1. Zr5Sb4 (P63/mcm, #193), after r2SCAN structural relaxation: HSE06 + Boltzmann transport with a constant mean free path (remark: the same calculation in r2SCAN missed its lab check; the mean Hall coefficient's sign depends on the scattering that is assumed; so anisotropic that a polycrystal's value can lie far from the mean) ordinary RH at 295 K (H ∥ a, low-field limit, negative if electron-like) -6.32 ×10⁻¹⁰ m³/C, RH (ordinary, B → 0, B ∥ c, T = 295 K, negative if electron-like) 15.0 ×10⁻¹⁰ m³/C, 295 K ordinary Hall coeff. (low field, avg. over directions, − for electrons, + for holes) 0.775 ×10⁻¹⁰ m³/C
2. the gas-phase reaction Y(allyl)3 → Y(allyl)2 + allyl: a collision-limit estimate on r2SCAN-D4//PBE0-D3(BJ) (remark: not checked against measurements) upper-limit estimate of log10(k∞ / s⁻¹) at T = 200 °C -12.2, upper-limit estimate of log10(k∞ / s⁻¹) at T = 300 °C -6.6, upper-limit estimate of log10(k∞ / s⁻¹) at T = 400 °C -2.6
3. reaction SiH* → H* + Si* on Si/Ti-terminated C54-TiSi2(131) (axes a < b < c): r2SCAN+rVV10//rev-vdW-DF2 (remark: not checked against measurements) ΔrE for separately adsorbed species -0.04 eV
4. silicon carbodiimide nitride (Si2CN4) (Aea2, #41), Zn(i): r2SCAN with HSE06 band edges (remark: a lower state may be missing; such peaks were too low in GaN) luminescence peak if a centre of charge +2 captures an electron radiatively 1.63 eV